Compound	Method	Remark	Result
one F atom on free-standing monolayer 1H-WS2 with one S vacancy in the upper face	transition-state theory on HSE06-D3(BJ) on r2SCAN+rVV10 geometries	not checked against measurements; bonds of the sheet break open; the atom probably desorbs more easily than it passes; rough, by a factor of ten or more; no tunnelling	log10 of the barrier-crossing rate through the sheet in s⁻¹, guest landed from above, 25 °C -95.9; log10 of the barrier-crossing rate through the sheet in s⁻¹, guest landed from above, 400 °C -35.4
one H atom on free-standing single-layer 1H-MoS₂ with an opposite-face S divacancy of minimal separation	transition-state theory on HSE06-D3(BJ) on r2SCAN+rVV10 geometries	not checked against measurements; only between two bound sites, not for getting free; leaving the opening costs more; rough, by a factor of ten or more; no tunnelling	log₁₀(k/s⁻¹) for through-sheet barrier crossing from the landing site at 25 °C 6.4; log₁₀(k/s⁻¹) for through-sheet barrier crossing from the landing site at 400 °C 10.2
one Ne atom on free-standing monolayer 1H-MoS2 with two neighbouring S vacancies in the upper face	transition-state theory on rev-vdW-DF2 on r2SCAN+rVV10 geometries	not checked against measurements; bonds of the sheet break open; new bonds form within the sheet; rough, by a factor of ten or more; no tunnelling	log10 of the number of permeation-barrier crossings per pore per second from feed gas at 1 bar and 25 °C -116.3; log10 of the number of permeation-barrier crossings per pore per second from feed gas at 1 bar and 400 °C -48.1
one Br atom on free-standing graphene with a divacancy whose 4 rim atoms each carry one H	transition-state theory on RPBE-D3(0) on r2SCAN+rVV10 geometries	not checked against measurements; the atom probably desorbs more easily than it passes; rough, by a factor of ten or more; no tunnelling	log₁₀(k/s⁻¹) for through-sheet barrier crossing from the landing site at 25 °C -60.9; log₁₀(k/s⁻¹) for through-sheet barrier crossing from the landing site at 400 °C -20.6
one Ne atom on unsupported defective graphene (single C vacancy)	transition-state theory on RPBE-D3(0) on r2SCAN+rVV10 geometries	not checked against measurements; a lower path may be missing; rough, by a factor of ten or more; no tunnelling	log10 of the number of permeation-barrier crossings per pore per second from feed gas at 1 bar and 25 °C -109.4; log10 of the number of permeation-barrier crossings per pore per second from feed gas at 1 bar and 400 °C -45.1